First-principles data

| formula | symmetry | functional | net moment [μB/atom] |
|---|---|---|---|
| Mn1 O4 Ti2 | Fd-3m, no. 227 | BLYP | 0.51 |